Within r²SCAN+D3(BJ), GaPOSe2S (P1, triclinic) (remark: doubtful: it includes the strain energy of another functional's geometry) is found to have a ΔH_mix relative to GaPOS3 (P1) and GaPOSe3 (P1) of -1.319 meV atom⁻¹.